{"compound": "alpha-Al2O3", "space_group": "No. 167", "system": "complex formed by yttrium on the aluminum site and gallium on the aluminum site, charge +1, spin 1/2, about C1 symmetry, nucleus: Ga with 5 O at 1.84 to 2.10 Å, part of the defect, 2.44 Å from the atom with the most spin", "method": "DD-PBE0 on HSE06 geometries", "⁶⁹Ga nuclear quadrupole coupling eQV_zz/h [MHz]": 26.6, "spin density integrated over the atom's Voronoi cell [electrons]": -0.003}
{"compound": "W/Ti(0001) (single adatom, 3% biaxial tensile strain)", "method": "transition-state theory on PBEsol", "remark": "not checked against measurements; functionals disagree on its spin; the prefactor is assumed, and may be tenfold off; only a scale, as the barrier is under 3 kT", "adatom hop rate per path along the easy diffusion direction at 400 °C [s⁻¹]": 8.7e+11}
{"compound": "c-Si", "system": "complex formed by a substitutional tellurium atom and a substitutional antimony atom, charge 0, spin 1/2, about C3v symmetry, nucleus: Si with 4 Si at 2.36 Å, 4.48 Å from the atom with the most spin, mean of 3 alike", "method": "HSE06", "remark": "the cell is far too small for this state; the isotropic part lacks core polarization", "²⁹Si A-tensor principal component of least magnitude [MHz]": -14.9, "median-magnitude eigenvalue of A(²⁹Si) [MHz]": -14.9, "²⁹Si A-tensor eigenvalue of greatest magnitude [MHz]": -15.3}
{"compound": "Ba-substituted polar orthorhombic ZrO2 with Ba on 6.25% of cation sites and 3.12% of the O sites vacant to compensate it", "system": "(001) film, εxx = εyy = 0%, single SQS cell (Zr30Ba2O62), lowest unconstrained switching pathway found, 32 f.u. switched", "method": "PBEsol", "remark": "not checked against measurements", "barrier height for polarization switching [meV per formula unit]": 24.8}
{"compound": "Co(223) slab", "space_group": "No. 225", "system": "vicinal to (111), no surface reconstruction", "method": "r2SCAN+rVV10 on rescaled PBEsol geometries", "remark": "not checked against measurements", "surface formation energy [J m⁻²]": 2.91, "experiment": "Co (Fm-3m): mean surface energy = 2.282 J/m² (high temperature, near melting point)"}
{"compound": "Ni2Al3", "space_group": "No. 164", "system": "Ar(i) migration, along the easiest direction in the (001) plane, Ar gas at 1 bar, solution kept dilute, compounds not allowed to form", "method": "r2SCAN + harmonic transition-state theory", "remark": "not checked against measurements; one saddle of the network is mostly a move of host atoms, with an assumed prefactor; reaching this path from the most stable site may cost more", "log10 permeability in atoms/(m·s) at 100 °C": -92.3, "log10 permeability in atoms/(m·s) at 400 °C": -44.4, "log10 permeability in atoms/(m·s) at 800 °C": -22.1}
{"compound": "diamond (C)", "system": "magnesium interstitial defect, charge state -2", "method": "PBEsol", "remark": "from a small supercell, whose images affect the defect strongly", "Mg–C distance (4th nearest C atom) [angstrom]": 1.91, "k_stretch(Mg–C) for the 4th nearest C [eV/Å²]": 15.7, "Mg–C distance (5th nearest C atom) [angstrom]": 2.01, "k_stretch(Mg–C) for the 5th nearest C [eV/Å²]": 9.7, "Mg–C distance (6th nearest C atom) [angstrom]": 2.03, "k_stretch(Mg–C) for the 6th nearest C [eV/Å²]": 8.6}
{"compound": "an extra Co atom in amorphous Ge2As3Se5", "system": "charge +2, Fermi level at mid-gap, mean over cells' lowest sites", "method": "r2SCAN", "remark": "not checked against measurements; a learned potential made the glass; the guest binds to a flaw of the glass in some cells", "solution energy referenced to bulk Co [eV]": 0.83, "E_sol vs. isolated Co atom [eV]": -3.79}
{"compound": "clean monoclinic HfO2(001) surface", "system": "surface Hf atom (bonded to 4 O, and to O of the adsorbate; 0.8 Å below the adsorbate-free surface's top heavy atom) beside intact adsorbed CO, adsorbed at an areal density of 0.95/nm²", "method": "HSE06 ΔSCF on r2SCAN+rVV10 geometries", "remark": "its lab check passed, but had no case like this; the surface is metastable, as it has a lower form; a bond of the surface opens; less sure for a transition metal in a compound", "Hf 4f7/2 relative binding energy (substrate line set to zero) [eV]": 0.10}
{"compound": "RuAl", "space_group": "Pm-3m", "system": "Re migration by the vacancy mechanism, on Al's site, paired with a vacancy of Al", "method": "RPBE on r2SCAN geometries", "remark": "the same calculation in r2SCAN missed its lab check; the vacancy wasn't relaxed in its final electronic state", "extrinsic diffusion activation energy (fixed vacancy concentration) [eV]": 4.19}
{"compound": "In4 cluster on Ag(111)", "system": "most stable configuration found, no reaction with the surface", "method": "r2SCAN+rVV10", "remark": "this method missed its lab check; a larger cell may hold a lower, longer shape", "island binding energy per atom with respect to well-separated adatoms (> 0 if bound) [eV]": 0.27, "detachment energy of one atom to an isolated adatom [eV]": 0.46, "average energy per atom needed to remove all atoms of the cluster from the surface to vacuum as free atoms [eV]": 2.69, "dissociation energy into adsorbed 2-atom and 2-atom clusters [eV]": 0.63}
{"compound": "cyclo[CH(SiI3)CHCHCHCH]* + * → cyclo[CH(SiI2)CHCHCHCH]* + I* on Si-terminated ZrSi2(021), Miller indices referred to axes with c < a < b", "method": "rev-vdW-DF2", "remark": "this method missed its lab check", "reaction barrier measured from the adsorbed reactant [eV]": 0.55, "TS energy vs. gas-phase reactant [eV]": -1.15}
{"compound": "vacant Al site close to the coherent, pseudomorphic Al0.5Ga0.5N/GaN(0001) interface", "system": "interface 2: N-polar GaN(000-1) in contact with Al0.5Ga0.5N, site 6.0 Å into Al0.5Ga0.5N with 4 N neighbours", "method": "r2SCAN", "remark": "one site in one model; the same calculation in HSE06 missed its lab check", "(0/-1) charge transition level above the VBM of GaN [eV]": 0.74, "(-1/-2) charge transition level above the VBM of GaN [eV]": 1.19, "(-2/-3) charge transition level above the VBM of GaN [eV]": 1.43}
{"compound": "hexagonal GeO2", "system": "complex formed by an oxygen vacancy defect and fluorine on the oxygen site, charge 0, spin 1/2, about C1 symmetry, nucleus: O with 2 Ge at 1.74 to 1.78 Å, 4.13 Å from the atom with the most spin", "method": "HSE06", "remark": "this charge is never the stable one", "¹⁷O A-tensor eigenvalue of smallest magnitude [MHz]": -45.8, "oxygen-17 hyperfine interaction tensor eigenvalue with the middle absolute value [MHz]": -46.6, "¹⁷O A-tensor eigenvalue of largest magnitude [MHz]": -82.3, "A_iso^core(¹⁷O) [MHz]": 8.64}
{"compound": "amorphous indium gallium zinc oxide with an atomic ratio of In:Ga:Zn = 5:1:3", "system": "In atom (bonded to 7 O; 3.81 Å from the defect) at an O vacancy holding one H (charge -1; as H on metal; the missing O was bonded to 4 In; nearest metals In at 1.8 Å, In at 1.9 Å, In at 2.1 Å, In at 2.8 Å and Ga at 3.7 Å)", "method": "HSE06 on r2SCAN geometries", "remark": "such values missed their lab check, which had only other elements; a learned potential made the glass; it may ionize in a larger cell; metals trap two of the electrons, and in HSE06 such forms are almost never as stable as charge +1", "¹¹⁵In NQCC (C_Q) [MHz]": -236}
{"compound": "ZrO2, tetragonal, S.G. P42/nmc, cation sites 6.25% Ge and 6.25% Sn", "system": "zero stress, one Zr28Ge2Sn2O64 special quasirandom structure (SQS)", "method": "LDA", "remark": "not checked against measurements", "shortest axis of the pseudocubic unit cell [angstrom]": 5.019, "intermediate-length cell edge in the pseudocubic setting [angstrom]": 5.033, "maximum pseudocubic lattice parameter [angstrom]": 5.125}